Task: estimate the harmonic transition-state theory on optB88-vdW//rev-vdW-DF2 result for the loss of one O atom from adsorbed MoO2Br2 to the Mo(321) surface, leaving MoOBr2* and O*, at a CH3 precoverage of 7.2 per nm² (1.11 nm² cell) (remark: the same calculation in rev-vdW-DF2 missed its lab check on clean surfaces' barriers; the layer rearranges into a higher form than its reference, and a lower one may exist; the barrier may be too high, as the path starts above the reactants' lowest state; the search may have missed a lower arrangement of the layer; may be too fast, as any rise to the separated fragments isn't counted).
Answer: log10 of the forward rate constant in s⁻¹ at 200 °C 2.3, log10 of the forward rate constant in s⁻¹ at 300 °C 4.1 and log10 of the forward rate constant in s⁻¹ at 400 °C 5.4

Q: What does harmonic transition-state theory on RPBE//rev-vdW-DF2 give for AlH(CH3)2Cl(ads) → Al(CH3)2Cl(ads) + H(ads) on Al-terminated NiAl(100) (remark: a bond is so stretched that an adsorbate may be little more than its pieces)?
A: The log10 of the forward rate constant in s⁻¹ at 200 °C is 6.6, the log10 of the forward rate constant in s⁻¹ at 300 °C is 7.7 and the log10 of the forward rate constant in s⁻¹ at 400 °C is 8.6.

Task: estimate the harmonic transition-state theory on optB88-vdW//rev-vdW-DF2 result for the reaction NiCp(NO)* → Ni(cyclo[CCHCHCHCH])(NO)* + H* on Ni/Si-terminated NiSi(111) precovered with 2.6 H per nm² (1.16 nm² cell) (remark: the same calculation in rev-vdW-DF2 missed its lab check on clean surfaces' barriers; the layer rearranges into a higher form than its reference, and a lower one may exist; may be too fast, as any rise to the separated fragments isn't counted).
Answer: log10 of the forward rate constant in s⁻¹ at 200 °C -2.6, log10 of the forward rate constant in s⁻¹ at 300 °C 0.2, log10 of the forward rate constant in s⁻¹ at 400 °C 2.2 and log10 of the probability of reaction per impinging gas molecule at 300 °C, provided the layer does not block it 0.0

Q: What does harmonic transition-state theory on optB88-vdW//rev-vdW-DF2 give for Al(CH3)3* + RuF5* → Al(CH3)3F* + RuF4* on RuAl(110) (Al/Ru termination) (remark: the same calculation in rev-vdW-DF2 missed its lab check on barriers; only an estimate, as no saddle converged)?
A: The log10 of the forward rate constant in site⁻¹ s⁻¹ at 200 °C and unit coverages is 2.2, the log10 of the forward rate constant in site⁻¹ s⁻¹ at 300 °C and unit coverages is 3.8 and the log10 of the forward rate constant in site⁻¹ s⁻¹ at 400 °C and unit coverages is 5.0.

Q: What does harmonic transition-state theory on rev-vdW-DF2 give for the reaction Ta((CH3)3CN)(N(CH3)2)2(NH)* → Ta((CH3)3CN)(N(CH3)2)(NH)* + N(CH3)2* on N-terminated ε-TaN(10-11) (remark: this method missed its lab check on barriers)?
A: The log10 of the forward rate constant in s⁻¹ at 200 °C is 7.5, the log10 of the forward rate constant in s⁻¹ at 300 °C is 8.2, the log10 of the forward rate constant in s⁻¹ at 400 °C is 8.8 and the log10 of the reverse rate coefficient in s⁻¹ per surface site at 300 °C, for unit coverages of the reacting species is -4.3.

Task: estimate the harmonic transition-state theory on optB88-vdW//rev-vdW-DF2 result for the reaction Al(N(CH3)2)2* → Al(N(CH3)2)* + N(CH3)2* on Al-terminated D023-ZrAl3(110) (remark: the same calculation in rev-vdW-DF2 missed its lab check on barriers).
Answer: log10 of the forward rate constant in s⁻¹ at 200 °C 4.7, log10 of the forward rate constant in s⁻¹ at 300 °C 6.3, log10 of the forward rate constant in s⁻¹ at 400 °C 7.4 and log10 of the reverse rate coefficient in s⁻¹ per surface site at 300 °C, for unit coverages of the reacting species 6.9

Task: estimate the harmonic transition-state theory on rev-vdW-DF2 result for the reaction Al(acac)Cl* → Al(acac)* + Cl* on Al/Cu-terminated η2-CuAl(001) (axes b < c < a) (acac: acetylacetonate) (remark: this method missed its lab check on barriers).
Answer: log10 of the forward rate constant in s⁻¹ at 200 °C 5.8, log10 of the forward rate constant in s⁻¹ at 300 °C 7.0, log10 of the forward rate constant in s⁻¹ at 400 °C 7.8 and log10 of the reverse rate coefficient in s⁻¹ per surface site at 300 °C, for unit coverages of the reacting species 11.3

Task: estimate the harmonic transition-state theory on rev-vdW-DF2 result for chlorine transfer to the surface (Al(CH3)2Cl* → Al(CH3)2* + Cl*) on θ-CuAl2(001) with Al termination and an initial I adatom density of 6.8 nm⁻² (1.46 nm² cell) (remark: this method missed its lab check on clean surfaces' barriers; the saddle has no imaginary mode on a rigid slab; the surface itself rearranges; may be too fast, as any rise to the separated fragments isn't counted).
Answer: log10 of the forward rate constant in s⁻¹ at 200 °C 3.7, log10 of the forward rate constant in s⁻¹ at 300 °C 5.1 and log10 of the forward rate constant in s⁻¹ at 400 °C 6.0

Task: estimate the harmonic transition-state theory on optB88-vdW//rev-vdW-DF2 result for the reaction SiF3* → SiF2* + F* on Si/Ti-terminated Ti5Si3(0001) (remark: the same calculation in rev-vdW-DF2 missed its lab check on barriers; the program warned about an electronic state).
Answer: log10 of the forward rate constant in s⁻¹ at 200 °C 3.6, log10 of the forward rate constant in s⁻¹ at 300 °C 5.3, log10 of the forward rate constant in s⁻¹ at 400 °C 6.5 and log10 of the reverse rate coefficient in s⁻¹ per surface site at 300 °C, for unit coverages of the reacting species -2.1

Task: estimate the harmonic transition-state theory on optB88-vdW//rev-vdW-DF2 result for the loss of one H atom from adsorbed CH3OH to the Ir(111) surface, leaving CH3O* and H*, at a CH2CHCH2 precoverage of 2.9 per nm² (1.03 nm² cell) (remark: the same calculation in rev-vdW-DF2 missed its lab check on clean surfaces' barriers).
Answer: log10 of the forward rate constant in s⁻¹ at 200 °C 7.1, log10 of the forward rate constant in s⁻¹ at 300 °C 7.8, log10 of the forward rate constant in s⁻¹ at 400 °C 8.4 and log10 of the reverse rate coefficient in s⁻¹ per surface site at 300 °C, for unit coverages of the reacting species 8.2

Q: What does harmonic transition-state theory on rev-vdW-DF2 give for SiH2Cl2(ads) → SiH2Cl(ads) + Cl(ads) on iPr-dad-precovered (0.6 nm⁻²) Co/Si-terminated CoSi(100) (1.56 nm² cell, iPr-dad: 1,4-diisopropyl-1,4-diazabutadiene) (remark: this method missed its lab check on clean surfaces' barriers; an adsorbed state may be short-lived; the barrier may be far too high, as the path may not begin at the reactant's lowest pose)?
A: The log10 of the forward rate constant in s⁻¹ at 200 °C is 7.5, the log10 of the forward rate constant in s⁻¹ at 300 °C is 8.4 and the log10 of the forward rate constant in s⁻¹ at 400 °C is 9.1.

Task: estimate the harmonic transition-state theory on optB88-vdW//rev-vdW-DF2 result for bond scission in adsorbed H2O2 to give 2 OH* on Pt(111) (remark: the same calculation in rev-vdW-DF2 missed its lab check on barriers).
Answer: log10 of the forward rate constant in s⁻¹ at 200 °C 11.1, log10 of the forward rate constant in s⁻¹ at 300 °C 11.3, log10 of the forward rate constant in s⁻¹ at 400 °C 11.5, log10 of the reverse rate coefficient in s⁻¹ per surface site at 300 °C, for unit coverages of the reacting species -1.4 and reactive sticking coefficient at 300 °C (log10) -0.2

Q: What does harmonic transition-state theory on r2SCAN+rVV10//rev-vdW-DF2 give for the reaction Si2H6* → 2 SiH3* on Si-terminated tetragonal MoSi2(112) precovered with 4.0 N(CH3)2 per nm² (1.24 nm² cell) (remark: the same calculation in rev-vdW-DF2 missed its lab check on clean surfaces' barriers; the barrier may be too high, as the path starts above the reactants' lowest state)?
A: The log10 of the forward rate constant in s⁻¹ at 200 °C is -3.1, the log10 of the forward rate constant in s⁻¹ at 300 °C is -0.7, the log10 of the forward rate constant in s⁻¹ at 400 °C is 1.0 and the log10 of the probability of reaction per impinging gas molecule at 300 °C, provided the layer does not block it is -13.2.

Q: What does harmonic transition-state theory on RPBE//rev-vdW-DF2 give for the reaction RuH(PF3)2* → RuH(PF3)* + PF3* on the Ru/Si termination of CsCl-type RuSi(110) precovered by Si at 12.3 per nm² (0.97 nm² cell) (remark: the surface itself rearranges)?
A: The log10 of the forward rate constant in s⁻¹ at 200 °C is 2.3, the log10 of the forward rate constant in s⁻¹ at 300 °C is 4.3, the log10 of the forward rate constant in s⁻¹ at 400 °C is 5.6 and the log10 of the reverse rate coefficient in s⁻¹ per surface site at 300 °C, for unit coverages of the reacting species is 8.3.

Q: What does harmonic transition-state theory on r2SCAN+rVV10//rev-vdW-DF2 give for the reaction SiCl4* → SiCl3* + Cl* on Si-terminated CoSi2(111) precovered with 3.4 acac per nm² (1.49 nm² cell, acac: acetylacetonate) (remark: the same calculation in rev-vdW-DF2 missed its lab check on clean surfaces' barriers; the surface itself rearranges; the layer rearranges into a lower form than its reference; the layer has a lower arrangement that the search missed; the barrier may be too high, as the path starts above the reactants' lowest state; counts from the reactant's rearranged layer; the top may be too high, as its layer is in a higher form than the reactant's; the barrier may be too low, as DFT didn't follow the whole path; may be too fast, as any rise to the separated fragments isn't counted)?
A: The log10 of the forward rate constant in s⁻¹ at 200 °C is -11.3, the log10 of the forward rate constant in s⁻¹ at 300 °C is -7.0 and the log10 of the forward rate constant in s⁻¹ at 400 °C is -4.0.

Q: What does harmonic transition-state theory on optB88-vdW//rev-vdW-DF2 give for the reaction Ru(CH2CHCH2)2(cod)* → Ru(cyclo[CCH2CH2CHCHCH2CH2CH])(CH2CHCH2)2* + H* on Ru(0001) precovered with 7.5 O per nm² (1.59 nm² cell, cod: 1,5-cyclooctadiene) (remark: the same calculation in rev-vdW-DF2 missed its lab check on clean surfaces' barriers; the barrier may be too high, as the path starts above the reactants' lowest state; may be too fast, as any rise to the separated fragments isn't counted)?
A: The log10 of the forward rate constant in s⁻¹ at 200 °C is -1.0, the log10 of the forward rate constant in s⁻¹ at 300 °C is 1.4 and the log10 of the forward rate constant in s⁻¹ at 400 °C is 3.1.